First-principles data

## phosphorus on Ni sites in the NiAl(110) / Si-terminated 3C-SiC(111) coincidence interface, substituting for Ni 1.1 Å from the interface plane, one solute atom per 1.16 nm², matched at 10:14 surface cells, rotated by 10.9°, SiC strained by 1.4% and -0.6%
r²SCAN results
remark: not checked against measurements; an idealized interface, with no sites tried inside the SiC
E_seg vs. substitutional solute in bulk NiAl (E_seg < 0: segregation favored): -1.25 eV

## the reaction RhH(PF3)* → Rh(PF3)* + H* on Rh(111)
r2SCAN+rVV10//rev-vdW-DF2 results
remark: the same calculation in rev-vdW-DF2 missed its lab check; a ligand is bound by another atom than usual; the slab's lower magnetic state isn't used
activation barrier relative to the adsorbed reactant: 0.37 eV

## tetragonal copper dialuminide (CuAl2) (I4/mcm), O hopping between interstitial positions
r2SCAN+rVV10 on rescaled r2SCAN geometries results
remark: not checked against measurements
migration energy for three-dimensional diffusion excluding zero-point energy: 2.09 eV
ZPE-corrected 3D migration barrier (ZPE from r2SCAN): 2.07 eV

## Hf2Si (I4/mcm), jump of one host Hf atom into a neighboring Hf vacancy, 3.11 Å jump with fractional vector 0.19, -0.19, -0.5
GGA-PBEsol results
remark: not checked against measurements
energy barrier Eb: 1.83 eV

## electron-attachment-induced fragmentation of vapor-phase SeOF2 into SeF2⁻ and neutral O
B2GP-PLYP-D3(BJ)//ωB97X-D3(BJ) results
remark: not checked against measurements
thermochemical reaction threshold ΔE(0 K): 2.33 eV

## H-covered Si(001)-(2×1) with rebonded SB step edges, apart from the reacting sites, reaction Si3H8(g) → Si2H5* + SiH3* (dissociative adsorption) at the two atoms of the upper terrace's last dimer (bare Si and bare Si), surface cell area 4.73 nm²
r2SCAN+rVV10 results
remark: not checked against measurements
adsorption energy prior to reaction, negative for binding: -0.45 eV
ΔE_rxn from the separated reactants to the product: -2.61 eV

## non-crystalline In–Ga–Zn oxide with [In]:[Ga]:[Zn] = 5:1:3, O atom (of a hydroxyl; neighbours Zn at 2.25 Å (which has 5 O), In at 2.33 Å (6 O), In at 2.48 Å (5 O); H at 0.969 Å; 0.97 Å from the defect) at interstitial H (charge +1; as a hydroxyl; nearest metals Zn at 2.6 Å, In at 2.8 Å, Zn at 2.8 Å, In at 2.9 Å and Ga at 3.0 Å)
HSE06 on r2SCAN geometries results
remark: such values missed their lab check; a learned potential made the glass; includes a lasting rearrangement of the glass
NQCC C_Q for ¹⁷O: -6.72 MHz
EFG asymmetry parameter η: 0.56

## gas-phase dissociation InH(NMe2)2 → In(NMe2)2 + H
PBE0-D3(BJ)//ωB97X-D3(BJ) results
remark: not checked against measurements
BDE(0 K): 2.80 eV

## non-crystalline In–Ga–Zn oxide with [In]:[Ga]:[Zn] = 1:1:2, O atom (bonded to 1 Ga and 2 Zn at 1.80 to 1.94 Å), quenched structure 1, no defects
LAK on r2SCAN geometries results
remark: such values missed their lab check; a learned potential made the glass
NQCC C_Q for ¹⁷O: 4.15 MHz

## amorphous MoO3 (a proxy for native Mo oxide) versus amorphous SiO2 at OH coverages of 4.1 and 4.1 nm⁻² respectively, initial uptake of MoOCl4 with no inhibitor, precursor supplied at 10 Pa
transition-state theory on rev-vdW-DF2//r2SCAN+rVV10 (no better than guessing on published processes) results
remark: this method missed its lab check on sticking probabilities; first steps on ideal surfaces, not a film's selectivity; one patch of a glass that a learned potential made; the limits are for a further step that takes 1 s or no time; the slab has a lower form; this approach missed its lab check on selectivity; uptake on oxidised Mo is rough
lower bound of log10 of the oxidized-Mo-to-SiO2 uptake-rate ratio at 250 °C: -8.3
lower bound of log10 of the oxidized-Mo-to-SiO2 uptake-rate ratio at 400 °C: -9.3
lower bound of log10 of the oxidized-Mo-to-SiO2 uptake-rate ratio at 550 °C: -9.9
upper estimate of the log10 relative uptake rate, surface-oxidized Mo versus SiO2, at 250 °C: -1.9
upper estimate of the log10 relative uptake rate, surface-oxidized Mo versus SiO2, at 400 °C: -1.4
upper estimate of the log10 relative uptake rate, surface-oxidized Mo versus SiO2, at 550 °C: -1.0

## the aqueous oxidation of the Ge-H bond of Ge(GeH3)2(SiH3)-H (a cluster model of SiGe) by peracetic acid, 3 further explicit waters, etchant at 1 mol/L, one-step oxidation
ωB97M-V/C-PCM//B3LYP-D4 results
remark: this method missed its lab check; B3LYP-D4 and ωB97M-V disagree, so the saddle may be misplaced; probably too high, as this functional overestimates saddles with a long O-O bond; ωB97M-V's barriers for Ge and SiGe are far above those from measured etch rates
effective activation Gibbs energy at 25 °C (maximum rise above the lowest preceding minimum, reactants included): 140.3 kJ mol⁻¹
lg(k/s⁻¹) per bond from Eyring theory at 25 °C and c(etchant) = 1 mol/L: -11.8

## 3C-carborundum (F-43m), Mn_Si
r2SCAN with HSE06 band edges results
remark: less sure for a partly filled d or f shell; this method missed its lab check
(+/0) level relative to the valence band maximum: 1.54 eV
donor ionization energy (+/0): 0.68 eV
acceptor ionization energy (0/-): 2.00 eV
(0/-) level's depth below the conduction band minimum: 0.22 eV